DFT results

Crystal, System, Theory, Remark, Bond length F-Ti (to the adsorbate) [Å]
"Si(100)-(2×1), with one F on each dimer atom", "surface F atom (bonded to Ti of the adsorbate; 0.4 Å above the adsorbate-free surface's top heavy atom) beside reacted Ti(NMe2)4 (split into C6H18FN3Ti (with F from the slab, with no bond to the surface) and C2H6N (on Si)), coverage 0.85 per nm²", r2SCAN+rVV10, other products may be lower, 1.89